First-principles data

- HfO2 (Pca21), Si on Hf's site next to a vacancy of O, charge -1, spin 1/2, on the O site with 3 Hf at a mean 2.10 Å, about C1 symmetry, nucleus: O with 3 Hf at 2.05 to 2.11 Å, 3.01 Å from the atom with the most spin: r²SCAN on HSE06 geometries (remark: the electron may be partly the host's own) oxygen-17 quadrupole coupling constant (QCC) 1.58 MHz, ∫(ρ↑ − ρ↓) dV over the atom's Voronoi cell 0.022 electrons
- monoclinic ZrO2 (P2_1/c), scandium-for-zirconium substitution complexed with a scandium-for-zirconium substitution, charge -1, spin 1/2, about C1 symmetry, nucleus: O with 2 Zr at 2.02 to 2.05 Å and 1 Sc at 2.15 Å, 2.76 Å from the atom with the most spin: r²SCAN on HSE06 geometries (remark: this charge is never the stable one) oxygen-17 quadrupole coupling constant (QCC) 0.85 MHz, ∫(ρ↑ − ρ↓) dV over the atom's Voronoi cell 0.033 electrons
- theta-Al2O3 (C2/m), Mg on Al's site, charge 0, spin 1/2, on the Al site with 6 O at a mean 1.93 Å, about C1 symmetry, nucleus: O with 3 Al at 1.76 to 1.90 Å, 2.94 Å from the atom with the most spin: r²SCAN on HSE06 geometries (remark: HSE06, which gave the structure, may spread the hole too far) oxygen-17 quadrupole coupling constant (QCC) 2.03 MHz, ∫(ρ↑ − ρ↓) dV over the atom's Voronoi cell 0.051 electrons
- hafnium zirconium oxide (HfZrO4) (Pc), scandium-for-hafnium substitution complexed with a scandium-for-hafnium substitution, polar orthorhombic phase, Hf and Zr in alternate (001) planes, charge -1, spin 1/2, about C1 symmetry, nucleus: O with 1 Hf at 2.02 Å, 1 Zr at 2.12 Å and 1 Sc at 2.16 Å, 2.68 Å from the atom with the most spin: HSE06 hybrid DFT (remark: this charge is never the stable one; the sign means little, as η is near 1) oxygen-17 quadrupole coupling constant (QCC) 0.92 MHz, η 0.97